## ordered GeSe0.75S0.25 (P-1, No. 2), Li_Ge, ordered alloy, Wyckoff position 2i, coordination 1 S + 2 Se, d_avg = 2.53 Å, Δμ = 0 relative to the pure elements
HSE06 results
remark: not checked against measurements
formation energy with Fermi level in mid gap: -1.81 eV
most stable charge with Fermi level in mid gap: -1 e
formation energy with Fermi level at valence band top (charge -1): -1.08 eV